According to RPBE//rev-vdW-DF2, the step from cyclo[C(C(CH2)(CH3))CH(O)CHC(CH2)CHCH]* and O* (initial state) to cyclo[C(C(CH2)2)CH(O)CHC(CH2)CHCH]* and OH* (final state) on the Ru(0001) facet has a ΔE‡ from the separately adsorbed reactants of 1.19 eV.